Calculated properties

Compound	Space group	Method	Density of states at the Fermi level [per eV per atom]
PtIrW2	Pmm2	DFT-r2SCAN	0.44
Ni2FeW	I4/mmm	DFT-r2SCAN	0.67
PdCuS6	P-1	r²SCAN+rVV10	0.24
La2Au4Sn3Ge	P-4m2	DFT-r2SCAN	0.37
HgSbAs	R3m	r²SCAN+rVV10	0.18
GaAg2SrGe	I4mm	DFT-r2SCAN	0.37
AgCu3Pd3	P6_3/m	DFT-r2SCAN	0.47
Y3Ir9Sn3Si2	P-62m	DFT-r2SCAN	0.29